Within B3LYP-D4/C-PCM, the first intermediate in the aqueous cleavage of the Ge-Ge bond of Ge(GeH3)(OH)2-GeH3 (a cluster model of germanium) by HF2⁻ (3 further explicit waters, etchant at 1 mol/L, associative path; at this point: adduct) is found to have a Ge–Ge(leaving group) distance of 2.442 angstrom, a d(Ge–F) of the new bond of 2.112 angstrom and a bond angle between the newly attached and departing groups of 86 degrees.